Crystal	Space group	System	Functional	Remark	Result	experiment
MgCo6GaC2	#225	+3% axial strain in the [111] direction	BEEF-vdW	-	electronic density of states near the Fermi level (within about 0.2 eV) 0.664 states/eV per atom; spin polarization P close to the Fermi level -41.16 %; largest local spin magnetic moment μ_spin 0.222 μ_B	-
CoFe	#164	-	DFT-LDA	not the ground state	electronic density of states near the Fermi level (within about 0.2 eV) 1.581 states/eV per atom; average Fermi velocity 2.234 10⁵ m/s; spin polarization P close to the Fermi level -9.65 %; largest local spin magnetic moment μ_spin 2.029 μ_B	CoFe (Pm-3m): ordered moment = 2.9 μB (for Fe)
Fe5CoSi2	#115	-	GGA-PBEsol	-	electronic density of states near the Fermi level (within about 0.2 eV) 0.555 states/eV per atom; spin polarization P close to the Fermi level 14.84 %; largest local spin magnetic moment μ_spin 2.527 μ_B; magnetocrystalline anisotropy energy (positive for an easy axis) -0.005 meV per atom; magnetocrystalline anisotropy energy per unit volume (positive values favor an easy axis) -0.074 MJ/m³; atomic orbital magnetic moment (most magnetic element) 0.028 μ_B	-
BaAuSn	P63/mmc	-	GGA-PBEsol	-	electronic density of states near the Fermi level (within about 0.2 eV) 1.089 states/eV per atom; VRH shear modulus G 16.08 GPa; aggregate Young's modulus Y (VRH) 43.29 GPa; energy relative to the P-6m2 phase 23.11 meV per atom; Poisson's ratio (Hill) 0.346; longitudinal acoustic velocity (polycrystalline average) 2.894 km s⁻¹	-